Calculated properties

When Ti4In2CO (P-3m1, no. 164) is calculated with PET-OMat-S (machine-learned potential), the elastic constant C44 is 75.30 GPa, the Poisson's ratio (Hill average) is 0.260, the longitudinal speed of sound in a polycrystal is 5.786 km/s, the transverse speed of sound in a polycrystal is 3.296 km/s and the elastic Debye temperature is 442.3 K.
When Zn4S2SeTe (I-4, no. 82) is calculated with Stillinger-Weber (force field), the elastic constant C44 is 41.89 GPa, the Poisson's ratio (Hill average) is 0.313, the longitudinal speed of sound in a polycrystal is 5.149 km/s, the transverse speed of sound in a polycrystal is 2.687 km/s and the elastic Debye temperature is 315.6 K.